{"formula": "tetragonal Mg4ZnGa", "sg": "P4/mmm, tetragonal", "case": "+1.5% uniaxial strain along [100]", "xc": "r2SCAN", "mean atomic volume [Å3/atom]": 19.6}
{"formula": "SrCdO2", "sg": "P4/mmm", "xc": "vdW-DF2", "mean atomic volume [Å3/atom]": 16.5}
{"formula": "orthorhombic GaIn3N4", "sg": "Imm2, orthorhombic", "xc": "HSE06", "mean atomic volume [Å3/atom]": 13.9}
{"formula": "orthorhombic LaY2ScP4", "sg": "Imma, orthorhombic", "case": "Imma order with 46% unlike pairs", "xc": "r2SCAN", "mean atomic volume [Å3/atom]": 23.2}
{"formula": "BaAs", "sg": "P-6m2", "xc": "LDA", "mean atomic volume [Å3/atom]": 34.0}
{"formula": "monoclinic RbLi3S2", "sg": "C2/m, monoclinic", "xc": "SevenNet-0+D3(BJ) (machine-learned potential)", "mean atomic volume [Å3/atom]": 19.5}
{"formula": "trigonal TiSn2NbTe8", "sg": "P3m1, trigonal", "xc": "optB88-vdW", "mean atomic volume [Å3/atom]": 31.4}
{"formula": "TlCdF3", "sg": "Pm-3m", "xc": "PBEsol", "remark": "doubtful: two programs disagree under PBEsol", "mean atomic volume [Å3/atom]": 17.1}